Simulation summary

When CdSe2O5 (space group C2/c) is calculated with r2SCAN with spin–orbit coupling, the spin splitting of the valence band is 0.00 meV, the valence-band spin-splitting coefficient α is 0.00 eV Å, the conduction-electron spin splitting is 0.00 meV and the conduction-band spin-splitting constant α is 0.00 eV Å.
We ran HSE06 on Ti(CO3)2 (space group P21/c) and found that its calculated direct gap Eg^dir is 3.60 eV and its calculated SOC-corrected band gap is 3.53 eV.
We ran r2SCAN on MgAgGa2 intermetallic (space group P4/mmm) and found that its EFG tensor eigenvalue Vzz for Ga is 2.42 ×10²¹ V/m², its η of the EFG at Ga is 0.23, its absolute value of the nuclear quadrupole coupling constant of gallium is 9.99 MHz and its highest nuclear quadrupole resonance frequency of gallium is 5.04 MHz.
When C14H24Br3CoN4 (space group P-1) is calculated with r2SCAN+rVV10, the ratio of bulk modulus to shear modulus is 1.97, the longitudinal speed of sound is 3.62 km/s, the shear sound velocity is 1.99 km/s, the average speed of sound is 2.22 km/s, the ΘD is 314 K and the minimum lattice thermal conductivity is 0.95 W/m·K.
We ran r2SCAN+U on Ba3Ce2(CO3)5F2 (space group C2/m) and found that its average partial charge on barium by Bader partitioning is 1.70 e, its average partial charge on cerium by Bader partitioning is 2.29 e, its average partial charge on carbon by Bader partitioning is 2.35 e, its average partial charge on oxygen by Bader partitioning is -1.32 e and its average partial charge on fluorine by Bader partitioning is -0.83 e.
When Y3MnCo8 (space group R3m) is calculated with r2SCAN, the Y 4d orbital occupancy per atom is 2.5, the centre of gravity of the occupied Y 4d states with respect to the Fermi energy is -2.55 eV, the Mn 3d orbital occupancy per atom is 5.5, the centre of gravity of the occupied Mn 3d states with respect to the Fermi energy is -2.93 eV, the Co 3d orbital occupancy per atom is 7.8 and the centre of gravity of the occupied Co 3d states with respect to the Fermi energy is -2.46 eV.
When CaLaFeCrO6 (space group Pc) is calculated with HSE06, the calculated direct gap Eg^dir is 2.17 eV.
When ZnNiGeO4 (space group P4122) is calculated with r2SCAN+U, the formation energy is -1.69 eV atom⁻¹.
When IrPt2Ga8 (space group C2/m) is calculated with r2SCAN, the bare Drude plasma energy is 4.61 eV, the smallest principal Drude plasma energy ħω_p is 3.99 eV, the lowest plasmon energy ħω_pl is 15.13 eV, the absorptance averaged over the solar spectrum in the opaque limit is 40 %, the luminous transmittance T_lum for a 10 nm thin film is 23 % and the spectral extent of optical hyperbolicity is 0.00 eV.
When AlBr3·6H2O (space group R-3c) is calculated with r2SCAN+rVV10, the formation energy relative to the convex hull is 0.0 meV per atom, the crystal binding energy relative to isolated atoms is 3.64 eV atom⁻¹ and the crystal density is 2.42 g/cc. Measurements on it find a density of 2.54 g/cm³.
When (C4H6O4)(CH4N2S)2 (space group P-1) is calculated with r2SCAN+rVV10, the mean atoms-in-molecules (AIM) basin volume for C is 6.9 Å3, the mean atoms-in-molecules (AIM) basin volume for H is 4.4 Å3, the mean atoms-in-molecules (AIM) basin volume for O is 15.5 Å3, the mean atoms-in-molecules (AIM) basin volume for N is 16.4 Å3 and the mean atoms-in-molecules (AIM) basin volume for S is 30.8 Å3.
When LaUBe26 (space group F432) is calculated with r2SCAN, the Im ε_inter at ħω = 0.5 eV is 85, the Im ε_inter at ħω = 0.75 eV is 39, the Im ε_inter at ħω = 1 eV is 20, the Im ε_inter at ħω = 1.25 eV is 18, the Im ε_inter at ħω = 1.5 eV is 17 and the Im ε_inter at ħω = 2 eV is 16.
When TbAsS (space group Pnma) is calculated with r2SCAN, the elastic modulus c44 is 98.2 GPa, the elastic modulus c55 is 45.5 GPa and the elastic modulus c66 is 45.8 GPa.
When Pd3PtAl3Si (palladium platinum aluminum silicide) (space group R3) is calculated with r2SCAN, the palladium 4d density of states at the Fermi energy per eV per palladium atom is 0.14, the platinum 5d density of states at the Fermi energy per eV per platinum atom is 0.17, the aluminum 3p density of states at the Fermi energy per eV per aluminum atom is 0.20 and the silicon 3p density of states at the Fermi energy per eV per silicon atom is 0.22.
When CsRbMgF4 (cesium rubidium magnesium fluoride) (space group I4mm) is calculated with r2SCAN, the formation energy relative to the convex hull is 9 meV per atom, the crystal binding energy relative to isolated atoms is 4.30 eV atom⁻¹ and the crystal density is 4.34 g/cc.
When AlRhCl6 (aluminum rhodium chloride) (space group C2) is calculated with r2SCAN+rVV10 shifted to the HSE06 gap, the static refractive index n(0) is 2.01, the ε∞ is 4.04, the n(589 nm) is 2.08, the optical anisotropy Δn in the long-wavelength limit is 0.103, the Δn(589 nm) is 0.126 and the Abbe number Vd is 18.
When BaMgP2O7 (space group P21/c) is calculated with r2SCAN, the absolute value of the nuclear quadrupole coupling constant of magnesium is 5.25 MHz and the highest nuclear quadrupole resonance frequency of magnesium is 1.40 MHz.
When ZnCr2Se2S2 (space group F-43m) is calculated with r2SCAN, the modulus of rigidity is 40.9 GPa, the elastic modulus (E) is 106 GPa, the transverse contraction ratio is 0.29, the crystal density is 4.82 g/cc, the bulk modulus (K) is 85.0 GPa and the AU is 0.18.
We ran r2SCAN+rVV10 on Ga2Se3 (gallium selenide) (space group P21/c) and found that its average partial charge on gallium by Bader partitioning is 1.06 e and its average partial charge on selenium by Bader partitioning is -0.70 e.
When SrZn2In2 intermetallic (space group I4/mmm) is calculated with r2SCAN, the average partial charge on strontium by Bader partitioning is 1.38 e, the average partial charge on zinc by Bader partitioning is -0.44 e and the average partial charge on indium by Bader partitioning is -0.25 e.
We ran r2SCAN shifted to the HSE06 gap on Hf2ON2 (space group P1) and found that its static refractive index n(0) is 2.48, its ε∞ is 6.13, its n(589 nm) is 2.57, its optical anisotropy Δn in the long-wavelength limit is 0.034, its Δn(589 nm) is 0.040 and its Abbe number Vd is 21.
We ran r2SCAN on NbPtGa intermetallic (space group P-6m2) and found that its average partial charge on niobium by Bader partitioning is 1.19 e, its average partial charge on platinum by Bader partitioning is -1.24 e and its average partial charge on gallium by Bader partitioning is 0.05 e.
When TiRhIr2 intermetallic (space group P4/mmm) is calculated with r2SCAN, the bare Drude plasma energy is 6.14 eV, the smallest principal Drude plasma energy ħω_p is 5.60 eV, the lowest plasmon energy ħω_pl is 12.08 eV, the absorptance averaged over the solar spectrum in the opaque limit is 35 %, the luminous transmittance T_lum for a 10 nm thin film is 8 % and the spectral extent of optical hyperbolicity is 0.00 eV.
We ran r2SCAN on CuScOS (space group R-3m) and found that its energy separation between the two highest valence bands is 0.00 eV.
When Co2Ni3Ir intermetallic (space group Cmmm) is calculated with r2SCAN, the Fermi-level density of states is 0.58 per eV per atom.
We ran r2SCAN on La6IrO12 (lanthanum iridium oxide) (space group R-3) and found that its average partial charge on lanthanum by Bader partitioning is 2.13 e, its average partial charge on iridium by Bader partitioning is 2.28 e and its average partial charge on oxygen by Bader partitioning is -1.26 e.
We ran r2SCAN on MgPd6Bi intermetallic (space group P4/mmm) and found that its plasma energy ħω_p is 3.87 eV, its r.m.s. Fermi speed is 4.05 ×10⁵ m/s, its resistivity–mean free path product (ρλ) is 16.2 ×10⁻¹⁶ Ω m², its plasma frequency along the direction where it is lowest is 3.81 eV, its plasma frequency along the direction where it is highest is 3.90 eV and its ρ × λ (best axis) is 15.6 ×10⁻¹⁶ Ω m².
When C20H18N8NiS4 (space group P-1) is calculated with r2SCAN+rVV10, the formation energy is 0.07 eV atom⁻¹.
When Y2GaAl (space group P21/m) is calculated with r2SCAN, the average partial charge on yttrium by Bader partitioning is 1.54 e, the average partial charge on gallium by Bader partitioning is -2.20 e and the average partial charge on aluminum by Bader partitioning is -0.87 e.
When KTl(CN)4 (space group I41/a) is calculated with HSE06, the calculated band-gap energy is 7.14 eV.
When Sr2SnAsP (space group P21/m) is calculated with r2SCAN+rVV10, the energy separation between the two highest valence bands is 0.51 eV.
When MgPd3Sn intermetallic (space group C2/c) is calculated with r2SCAN, the EFG tensor eigenvalue Vzz for Mg is 0.11 ×10²¹ V/m², the η of the EFG at Mg is 0.14, the absolute value of the nuclear quadrupole coupling constant of magnesium is 0.545 MHz, the highest nuclear quadrupole resonance frequency of magnesium is 0.163 MHz, the EFG tensor eigenvalue Vzz for Sn is 2.60 ×10²¹ V/m² and the η of the EFG at Sn is 0.29.